Q: What does r²SCAN give for Li4Zn3 (P6/mmm)?
A: The crystallographic density Dx is 3.389 g/cm3, the mean distance to the closest neighbouring atom is 2.581 Å, the unit-cell parameter a is 5.076 Å, the unit cell dimension c is 4.918 Å and the closest interatomic contact involving zinc is 2.538 Å.

Task: estimate the r²SCAN result for zirconium dialuminide (I41/amd).
Answer: crystallographic density Dx 4.487 g/cm3, mean distance to the closest neighbouring atom 2.842 Å, unit-cell parameter a 4.107 Å, unit cell dimension c 25.48 Å and average Al-site bond length (12 nearest neighbors) 2.933 Å
When ZrAl2 (P63/mmc) is measured, the density is 4.561 g/cm³ (X-ray density).